First-principles data

[harmonic transition-state theory on RPBE//rev-vdW-DF2] SiH4(ads) → SiH3(ads) + H(ads) on Si-terminated PtSi(011) (axes b < a < c): log10 of the backward rate constant in s⁻¹ (300 °C, per site at unit coverages) = -2.9, log10 of the reaction probability per collision from the gas (300 °C) = -7.8
[RPBE on r2SCAN+rVV10 geometries] one Ni adatom on defective free-standing monolayer 1T-PtSe2 (one Pt vacancy) (remark: the same calculation in r2SCAN+rVV10 missed its lab check): energy relative to the free atom (at the transition state for passing through) = -2.83 eV
[DD-PBE0 on HSE06 geometries] alpha-quartz SiO2 (space group P3221), Au on Si's site, charge -2, spin 1/2, about C1 symmetry, nucleus: O with 1 Si at 1.57 Å and 1 Au at 1.97 Å, 1.97 Å from the atom with the most spin, the higher in isotropic coupling's size of 2 such: isotropic ¹⁷O hyperfine coupling a = -19.0 MHz, axial ¹⁷O hyperfine coupling b (A∥ = a + 2b) = -8.52 MHz, quadrupole coupling eQVzz/h of ¹⁷O = -4.74 MHz, net spin on the atom (in its Voronoi cell) = 0.050 electrons
[DFT (r2SCAN)] In-Ga-Zn oxide (amorphous, 1:2:1 metal atomic ratio), O atom (bonded to 2 Ga and 1 Zn; to 2 Ga and 2 Zn without the defect; 3.64 Å from the defect) at an O vacancy holding two H (charge 0; as two H on metals; the missing O was bonded to 1 In, 2 Ga and 1 Zn; nearest metals Ga at 1.8 Å, Ga at 2.1 Å, In at 2.1 Å, Zn at 2.6 Å and Zn at 3.6 Å) (remark: not checked against measurements; a learned potential made the glass; with the core hole its sign may differ): initial-state O 1s binding-energy shift (relative to its element's mean in the defect-free film) = -0.12 eV, initial-state O 1s binding-energy shift (relative to the same atom without the defect) = -0.13 eV
[DFT (r2SCAN)] an extra K atom in amorphous WO3, charge +1, mean over cells' lowest sites (remark: this method missed its lab check; a learned potential made the glass): distance from K to its nearest atom = 2.63 Å
[transition-state theory on r2SCAN+rVV10 with RPBE's prefactor] single Mo adatom on fcc Co(111) (remark: this method missed its lab check on barriers): rate per path of hopping in the easiest direction (25 °C) = 1.2e+08 s⁻¹, rate per path of hopping in the easiest direction (100 °C) = 9.5e+08 s⁻¹, rate per path of hopping in the easiest direction (250 °C) = 9.8e+09 s⁻¹, rate per path of hopping in the easiest direction (400 °C) = 3.6e+10 s⁻¹
[DFT (r2SCAN)] In-Ga-Zn oxide (amorphous, 3:1:1 metal atomic ratio), O atom (bonded to 3 In and 1 Zn; 3.03 Å from the defect) at an O vacancy holding one H (charge +1; as H on metal; the missing O was bonded to 2 In and 2 Zn; nearest metals Zn at 2.0 Å, In at 2.1 Å, In at 2.4 Å, Zn at 2.6 Å and Zn at 3.1 Å) (remark: not checked against measurements; a learned potential made the glass; without the cell's charged background, about 0.2 eV higher per unit of positive charge; with the core hole its sign may differ): initial-state O 1s binding-energy shift (relative to its element's mean in the defect-free film) = -0.13 eV, initial-state O 1s binding-energy shift (relative to the same atom without the defect) = 0.13 eV
[r2SCAN+rVV10] P42/nmc-phase HfO2 whose cation sites are 3.12% Ba and whose O sites are 1.56% vacant, the vacancies compensating the dopant, in-plane cell vectors of the polar phase's (111) plane scaled by +1% biaxial strain, own orientation of lowest energy, one special quasi-random Hf31BaO63 cell (remark: not checked against measurements; the tetragonal cell is distorted, and is tetragonal only on average): shortest edge of the pseudocubic cell = 5.109 Å, middle edge of the pseudocubic cell = 5.113 Å, longest edge of the pseudocubic cell = 5.136 Å
[PBE0-D3(BJ)//ωB97X-D3(BJ)] gaseous Mo(NtBu)2Br⁻, singlet, anion of: bromobis(tert-butylimido)molybdenum: electronic energy of the triplet relative to the singlet = 0.07 eV
[r2SCAN+rVV10] free-standing α-Al2O3 in the corundum structure (R-3c, (0001) slab, thickness = 8 cation layers), indexing cell 4.8 Å × 4.8 Å × 13.0 Å, H2O uptake of 2 per 20 Å² per side (remark: not checked against measurements): spacing between cation layers 1 and 2 (counted from the surface, mean of both faces) = 1.968 Å, spacing between cation layers 2 and 3 (counted from the surface, mean of both faces) = 2.214 Å, spacing between cation layers 3 and 4 (counted from the surface, mean of both faces) = 2.160 Å, spacing between cation layers 4 and 5 (counted from the surface, mean of both faces) = 2.157 Å
[RPBE//rev-vdW-DF2] Al(acac)(CH3) on the Rh(211) surface, acac: acetylacetonate (remark: the same calculation in rev-vdW-DF2 missed its lab check): formation energy (against Al(s), CH4(g), H2O(g) and H2(g)) = 4.27 eV
[hybrid DFT (HSE06)] B-tantalum(V) oxide, Ir at the Ta position (remark: spin-orbit coupling matters here, and is left out; less sure for a partly filled d or f shell; a charge may not be stable; the host's gap is unsure): transition level above valence band (+3/+2) = 0.51 eV, transition level below conduction band (+3/+2) = 4.25 eV, transition level above valence band (+2/+1) = 0.72 eV, transition level below conduction band (+2/+1) = 4.04 eV
[ωB97M-V//PBE0-D3(BJ)] the gas-phase reaction S(NEt2)2 → SH(NEt2) + EtN=CHMe (remark: not checked against measurements; unsure, as CCSD(T) disagrees): activation enthalpy at 298 K (one step) = 231.2 kJ/mol, Gibbs energy of activation at 298 K and 1 bar (one step) = 232 kJ/mol, Gibbs energy of activation at 500 K and 1 bar (one step) = 232 kJ/mol, Gibbs energy of activation at 700 K and 1 bar (one step) = 232 kJ/mol
[r2SCAN+rVV10] H-adsorbed wurtzite ZnO(10-10) (6.0 atoms/nm², initially bare), reaction H(g) → H(surface), surface unit cell of 1.34 nm² (remark: not checked against measurements): mean reaction energy (from zero up to this coverage) = -2.57 eV
[r2SCAN+rVV10] a-TiO2 slab with 4.1 surface OH per nm², tetrakis(dimethylamido)hafnium adsorbed on a full inhibitor layer of acetylacetone (enol) (bound by Hacac + OH* → C5H7O2* + H2O; 2.0 per nm²), 1.46 nm² surface unit cell (remark: not checked against measurements; one patch of a glass that a learned potential made): molecular adsorption energy (negative if bound) = -1.22 eV
[r2SCAN-D4//ωB97X-D3(BJ)] MoF2(NH2) + F channel of gas-phase MoF3(NH2) dissociation (remark: not checked against measurements): bond dissociation energy at 0 K = 4.75 eV
[LAK] Ti2TlC MAX phase, DFT-r2SCAN optimised crystal structure: product ρλ of resistivity and mean free path (constant mean free path, along a) = 15.2 ×10⁻¹⁶ Ω m², product ρλ of resistivity and mean free path (constant mean free path, along c) = 71.5 ×10⁻¹⁶ Ω m², product ρλ of resistivity and mean free path (constant mean free path, from the conductivity's mean over directions) = 20.6 ×10⁻¹⁶ Ω m²
[RPBE] diffusion of the Co vacancy along the coincidence interface of Si-terminated CoSi2(111) with N-terminated wurtzite AlN(000-1), 9:13 surface unit cells, twist angle 13.9°, in-plane strain in AlN of 0.7% and 0.7% (remark: the same calculation in r2SCAN missed its lab check; an idealized interface): segregation energy from the same defect in bulk CoSi2 (negative if bound) = -1.18 eV
[ωB97M-V/C-PCM//B3LYP-D4] the aqueous cleavage of the In-O bond of [In(OH)3-OSi(OH)3]⁻ (a cluster model of a silicate of In) by acid hydrolysis with H3O⁺, 3 further explicit waters, etchant at 1 mol/L, hydrolysis (remark: this method missed its lab check; the metal has fewer neighbors than in many solids, so may react far more easily than its film; the metal may hold too few waters; ωB97M-V's barriers on metals are below measured ones; forms with a further bridge, which can be much lower, were left out): Gibbs energy barrier at 25 °C (largest rise from the reactants or any minimum reached first) = 47.0 kJ/mol, log10 of the Eyring rate per bond in s⁻¹ (25 °C, 1 mol/L of etchant) = 4.6
[PBE0-D3(BJ)/SMD//B3LYP-D4] water attack facilitated by HF(aq) on the SiN_x model cluster Si(NH2)3-NH2 with rupture of the Si–N bond, 3 extra explicit H2O, [etchant] = 1 M, associative pathway (remark: this method missed its lab check; the change with temperature is unreliable; ωB97M-V's Si-N barriers are far below those from measured etch rates): log10 of the Eyring rate per bond in s⁻¹ (80 °C, 1 mol/L of etchant) = 3.4
[CCSD(T)//ωB97X-D3(BJ)] Au–PF3 bond cleavage in gas-phase Au(PF3) (remark: not checked against measurements): bond dissociation energy at 0 K = 0.75 eV
[ωB97X-D3(BJ)] gaseous Al(AsH3)⁻, triplet, anion of: (arsine)aluminium: Al-As distance = 2.580 Å
[ωB97M-V//ωB97X-D3(BJ)] gaseous SbCl2(NHMe), name: dichloro(methylamido)antimony (remark: the ion is at best metastable): change in the cation's energy on relaxing from the neutral's geometry = -0.73 eV
[rev-vdW-DF2] β-Si3N4(0001) (NH2: 6.0 nm⁻², NH: 6.0 nm⁻²), band of the symmetric N-H stretch of weakly hydrogen-bonded NH2 bonded to Si (3 modes per cell) at the reacting site before the step N-H* + Si(nPr)Cl3 → N-Si(nPr)Cl2* + HCl, 1.5 nm² supercell (remark: such values missed their lab check in r2SCAN+rVV10): harmonic wavenumber (intensity-weighted mean) = 3391 cm-1